Simulation summary

Compound & Space group & Case & Functional & Lowest optical phonon at the zone centre (negative if imaginary) [cm⁻¹] \\
\hline
AuF$_{4}$Sc & R$\bar{3}$m & - & SevenNet-0 (machine-learned potential) & 49.13 \\
ordered Hf$_{0.5}$Zr$_{0.5}$TaO$_{4}$ & C222 & - & CHGNet 0.3.0 (machine-learned potential) & 52.10 \\
ordered Hf$_{0.5}$Zr$_{0.5}$ReSi & Amm2 & - & PET-OMAD-S (machine-learned potential) & 83.59 \\
As$_{2}$Ni & Fm$\bar{3}$m & uniaxial strain ε = +0.5% along [110] & PBE & 152.9 \\
monoclinic NiP2 & C2/c & - & PBEsol & 98.08 \\
ordered CoNiSi$_{0.5}$Ge$_{0.5}$ & P3m1 & - & PET-OMat-S (machine-learned potential) & 101.4 \\
Si3C5 & P-43m & -2.25% biaxial strain in the (001) plane & PBE+D3 & 387.2 \\
C$_{7}$Sn & P$\bar{4}$3m & - & PET-OMAD-S (machine-learned potential) & 311.3 \\